DFT results

| Formula | Symmetry | System | Theory | Remark | Result |
|---|---|---|---|---|---|
| cleavage of free ScFCl2⁺ into ScFCl and Cl with the charge retained on the Cl fragment | - | - | ωB97M-V//ωB97X-D3(BJ) | not checked against measurements | energy of dissociation at 0 K 7.26 eV |
| dissociative electron attachment to gas-phase MnI2 yielding MnI⁻ + I | - | - | PBE0-D3(BJ)//ωB97X-D3(BJ) | not checked against measurements | thermochemical onset at 0 K 1.88 eV |
| 3C-SiC | F-43m | Nb on Si's site, charge +1, no free-carrier scattering | HSE06 (partly with r2SCAN force constants) + T-matrix and Boltzmann transport | the same calculation in r2SCAN missed its lab check on dopants that give free carriers; the defect's scattering is probably a little low; may not be converged in the phonon mesh; from a small supercell, whose images affect the defect strongly | lattice thermal conductivity (LTC) with 1 × 10^17 defects/cm^3 at T = 300 K 537 W/(m·K); phonon heat conductivity for 1 × 10¹⁸ defects per cubic centimetre at 300 K 509 W/(m·K); κ_lat(300 K) at a defect concentration of 1×10¹⁹ cm⁻³ 400 W/(m·K); lattice thermal conductivity κL (300 K, 1e20 defects/cm³) 215 W/(m·K) |
| oxo-transfer reaction VOCl3 + CO → VCl3 + CO2 in the gas phase | - | - | ωB97X-D3(BJ) | spin-contaminated | transition-state entropy at 298 K and 1 bar (relative to the separated reactants, singlet path) -121.4 J/(mol K); zero-point contribution to the transition-state enthalpy (relative to the separated reactants, singlet path) -0.5 kJ/mol |